First-principles data

* CoPt2Ni3 in Cm, (010) surface, 6.6 Å film: HISS density of states within about 0.2 eV of the Fermi level 0.204 states/eV per atom, largest spin moment on one atom 2.552 μB
* HfTaSe3Te in P3m1, neutral Se vacancy (site 1 of 3), 24-atom cell: r2SCAN+D3(BJ) mean outward shift of the defect site's first shell of neighbours -0.021 Å, largest shift of a host atom 0.040 Å
* MgCr2Te4 in I41/amd, No. 141, zinc at the chromium position, 1 out of 8: vdW-DF2 (remark: doubtful: it includes the strain energy of another functional's geometry) substitution energy 0.4 eV
* NbSiSb in P4/nmm, (100) surface, 5.4 Å film: HSE (remark: doubtful: it includes the strain energy of another functional's geometry) surface energy 1.9 J/m2
* Pt3SSe2Te3 in Cm, No. 8, neutral selenium vacancy defect (site 2 of 2), 27 atoms per supercell, pure elements as reference: PET-OMAD-S (machine-learned potential) (remark: doubtful: it includes the strain energy of another functional's geometry) formation energy 1.9 eV
* MgY2S3 in P-3m1, No. 164, neutral sulfur vacancy defect (next to 3 Mg and 3 Y), supercell size: 24 atoms: HSE density of states within about 0.4 eV of the Fermi level 0.234 states/eV per atom
* Ni3Au2CuSn6 in P-3m1, (10-10) surface, 7.0 Å film: r²SCAN density of states within about 0.2 eV of the Fermi level 0.550 states/eV per atom
* Pb4Mg2Ge2SeS7 in Fmm2, No. 42: PET-OMat-S (machine-learned potential) (remark: doubtful: the cell and its end members may not have kept one structure) energy of mixing from Pb2MgGeS4 and Pb2MgGeSe4 in the Pmm2 structure 2.964 meV/atom